First-principles data

Formula	Case	Theory	Remark	Elastic stiffness constant C11 [GPa]	Elastic stiffness constant C22 [GPa]	Elastic stiffness constant C33 [GPa]	Elastic stiffness constant C23 [GPa]	Elastic stiffness constant C13 [GPa]	Elastic stiffness constant C12 [GPa]
polar orthorhombic (Pca21) ZrO2 with Sr on 3.12% of the cation sites and compensating vacancies on 1.56% of the O sites	fully relaxed, one Zr31SrO63 special quasirandom structure (SQS), single-domain, x_1 along the long axis and x_3 along P, with P referenced to fluorite	r²SCAN	not checked against measurements	338	363	363	120	102	130